Calculated properties

a-HfO₂ (6.7 OH/nm²), reaction O-H* + Hf(OtBu)4 → O-Hf(OtBu)3* + tBuOH (Hf(OtBu)4 = tetrakis(tert-butoxo)hafnium) at a full inhibitor layer of (dimethylamino)trimethylsilane (bound by SiMe3(NMe2) + H* → SiC3H9* + C2H7N; 2.5 per nm²), 1.19 nm² supercell, gas pressure 10 Pa
functional: transition-state theory on optB88-vdW//r²SCAN+rVV10
remark: not checked against measurements; a surface atom is drawn up, over an unknown barrier; an unconfirmed saddle; crowded by its periodic images; one patch of a glass that a learned potential made; the top may be a constrained point on the way into the layer; with estimated vibrations
log10 of the rate constant from the adsorbed state in s⁻¹ at 250 °C: -2.2

pristine Ru(0001), reaction MoO2Cl2 → MoO2Cl* + Cl* at a full inhibitor layer of acetic acid (bound by AcOH → C2H3O2* + ½ H2; 7.6 per nm²), less one molecule per cell,, 1.57 nm² supercell, gas pressure 10 Pa
functional: transition-state theory on optB88-vdW//r²SCAN+rVV10
remark: not checked against measurements; from a constrained structure, not a true saddle; the adsorbed precursor is ionized, so this holds only at about one per cell; the top may be a constrained point on the way into the layer; with estimated vibrations
log10 of the rate constant from the adsorbed state in s⁻¹ at 400 °C: 9.2